the aqueous cleavage of the Si-O bond of Si(OSiH3)(OH)2-OSiH3 (a cluster model of SiO2) by acetic acid, 3 further explicit waters, etchant at 1 mol/L, associative path / ωB97M-V/SMD//B3LYP-D4 (remark: this method missed its lab check; the change with temperature is unreliable) / largest free energy barrier at 80 °C measured from the reactants or any preceding minimum 90.0 kJ/mol / log10 k (Eyring, per bond, k in s⁻¹, 80 °C, 1 M etchant) -0.4
amorphous form of InGaZnO$_4$, In atom (bonded to 6 O; 3.95 Å from the defect) at an O vacancy holding one H (charge +1; as H on metal; the missing O was bonded to 1 In, 1 Ga and 2 Zn; nearest metals Ga at 1.9 Å, In at 2.3 Å, Zn at 2.6 Å, Zn at 3.1 Å and In at 3.6 Å) / HSE06 on r2SCAN geometries (remark: such values missed their lab check, which had only other elements; a learned potential made the glass; includes a lasting rearrangement of the glass) / ¹¹⁵In quadrupole coupling C_Q (eQV_zz/h) 112 MHz
the gas-phase oxidative addition IrCp + SiH2Cl2 → Ir(SiH2Cl)CpCl / ωB97M-V//ωB97X-D3(BJ) (remark: this method missed its lab check on transition metals' reaction enthalpies; strong spin-orbit coupling is left out) / ΔH of reaction at 298 K -304.6 kJ/mol / Gibbs free energy change for the reaction at 100 °C and 1 bar -233.5 kJ/mol / Gibbs free energy change for the reaction at 200 °C and 1 bar -213.6 kJ/mol / Gibbs free energy change for the reaction at 300 °C and 1 bar -193.7 kJ/mol / Gibbs free energy change for the reaction at 400 °C and 1 bar -173.8 kJ/mol
α-quartz silicon dioxide (P3$_2$21), phosphorus–vacancy defect pair (P$_\text{Si}$–Vac$_\text{O}$), total magnetization (μB): 1 for q = +2, 0 for q = +1, metastable minimum for q = +1 / DD-r2SCAN / mass-weighted structural difference ΔQ = (Σ m$_i$ ΔR_i²)^½ between charge states +2 and +1 2.36 amu^½ Å / largest shift in atomic position between the relaxed +2 and +1 charge states 0.31 angstrom
surface reaction NH_ads + O_ads → OH_ads + N_ads on Ru(10$\bar{1}$5) / r2SCAN+rVV10//rev-vdW-DF2 (remark: the same calculation in rev-vdW-DF2 missed its lab check) / activation energy E$_a$ (reference: reactants adsorbed separately) 0.69 eV
CaCdPb (P$\bar{6}$2m), r2SCAN-optimized geometry / LAK / mean Fermi velocity v$_F$ 4.71 ×10⁵ m/s
cobalt at the coincidence-lattice interface of iridium (111) with the titanium-terminated (111) face of TiN, area per solute 1.02 nm², supercell with 16:13 surface cells, rotation angle 13.9°, in-plane strains in TiN of 0.8% and 0.8% / DFT-r2SCAN (remark: this method missed its lab check; an idealized interface, with no sites tried inside the TiN; the conductor would break within itself first) / change in Griffith work of interfacial separation per solute atom (Rice-Wang, negative if embrittling), solute on the TiN fracture surface 0.73 eV / areal change in work of separation caused by the solute (negative if embrittling), solute on the TiN fracture surface 0.11 J/m²
amorphous In-Ga-Zn-O (In:Ga:Zn = 4:2:3), O atom (bonded to 1 In, 1 Ga and 1 Zn at 1.83 to 2.10 Å) (the higher in coupling of 2 such), melt-quench model no. 6, without defects / LAK on r2SCAN geometries (remark: such values missed their lab check; a learned potential made the glass) / oxygen-17 quadrupolar coupling C_Q 4.96 MHz
H segregated to the coincidence interface between Rh(111) and N-terminated wurtzite AlN(000$\bar{1}$), area per solute 0.75 nm², supercell with 4:3 surface cells, rotation angle 30°, in-plane strains in AlN of -0.1% and -0.1% / DFT-r2SCAN (remark: this method missed its lab check; an idealized interface, with no sites tried inside the AlN; includes a transfer of charge that parted faces wouldn't have) / change in Griffith work of interfacial separation per solute atom (Rice-Wang, negative if embrittling), solute on the AlN fracture surface -2.67 eV / areal change in work of separation caused by the solute (negative if embrittling), solute on the AlN fracture surface -0.57 J/m²
titanium disilicide (Fddd), C54 structure, axes b < a < c, in biaxial tension in (010), equal strains in the plane, free along its normal / DFT-r2SCAN / ρv² of the softest acoustic branch as q → 0 (ε$_{biaxial}$ = 6%) 64.0 GPa / ρv² of the softest acoustic branch as q → 0 (ε$_{biaxial}$ = 8%) 55.1 GPa
cleavage of the TiH$_2$Cl–H bond in gas-phase TiH$_3$Cl / B2GP-PLYP-D3(BJ)//ωB97X-D3(BJ) (remark: not checked against measurements) / ΔE$_{diss}$(0 K) 2.25 eV
tetragonal SnO$_2$ (P42/mnm) doped with 5.7×10²⁰ cm⁻³ Mo (2.08% of the Sn sites), periodic dopants in charge state q = 0, undoped lattice parameters from r2SCAN, w/o SOC / DFT-r2SCAN (remark: the same calculation in HSE06 missed its lab check; dopant states pin the Fermi level, so the carrier count is an estimate) / rigid-band optical mass m*$_{opt}$ along c of the undoped crystal at matched electron density 0.234 m_0 / in-plane (⊥ c) electron optical mass for the rigid-band host at equal carrier concentration 0.282 m_0